First-principles data

crystal & space group & system & functional & remark & surface energy per unit area [J/m2] \\
\hline
tetragonal CdI & I4/mmm & (103) facet & r2SCAN+rVV10 & perhaps lowered by a distortion & 0.18 \\
hexagonal SrCu3Zn2 & P6/mmm & (0001) facet & r2SCAN meta-GGA & - & 1.14 \\
rhombohedral Li2La3Rh7 & R-3m & (10-14) facet & r2SCAN meta-GGA & - & 1.42 \\
monoclinic CoSbS & P2_1/c & (001) facet, no spin & r2SCAN+rVV10 & - & 0.94 \\
tetragonal LaPa3As & I4/mmm & (001) facet & r2SCAN meta-GGA & - & 0.62 \\
monoclinic Sr3Pd2As2 & C2/m & (201) facet & r2SCAN meta-GGA & - & 0.69 \\
Lu2HgS4 & P-1 & (001) surface, another cut & r2SCAN+rVV10 & - & 1.89 \\
cubic TiVTc2 & Fm-3m & (100) facet & r2SCAN+rVV10 & - & 3.70 \\
KPt3 & Pm-3m & (110) surface & r2SCAN+rVV10 & - & 0.48 \\
Li2Pd & P6/mmm & (11-20) surface & r2SCAN meta-GGA & - & 0.83 \\
SrZr2TeS3 & I4/mmm & (001) surface & r2SCAN+rVV10 & - & 0.33 \\
cubic ZrIr2Zn & Fm-3m & (110) facet & r2SCAN meta-GGA & - & 2.14 \\
hexagonal CaCu2Si & P6_3/mmc & (0001) facet & r2SCAN meta-GGA & - & 1.00 \\
CsInZr2O6 & P-1 & (001) surface & r2SCAN+rVV10 & - & 0.38 \\
SrLaPt & Cmcm & (010) surface & DFT (PBE) & - & 0.31 \\
triclinic CsInHf2O6 & P-1 & (001) facet & r2SCAN+rVV10 & - & 0.39 \\